Formula	Case	Method	Remark	Activation barrier in the forward direction [eV]	Reverse barrier [eV]	Reaction energy ΔEr (EFS − EIS) [eV]
•C≡Si_3 centre near the polar-face 4H-SiC/SiO2 interface	0.8 Å into the 4H-SiC from interface 2, the C face, (000-1), of 4H-SiC against SiO2, total charge 0, reaction: C• + HF → C-F + H	HSE06	one path at one site in one model; not checked against measurements	2.86	0.92	1.94
a Si dangling bond (backed by three O) near the interface of SiO2 on Si(110) (model 2)	3.5 Å into the amorphous SiO2 from interface 1, total charge 0, reaction: Si• + H2 → Si-H + H	LC-ωPBE	one path at one site in one model; the same calculation in HSE06 missed its lab check	0.70	0.36	0.34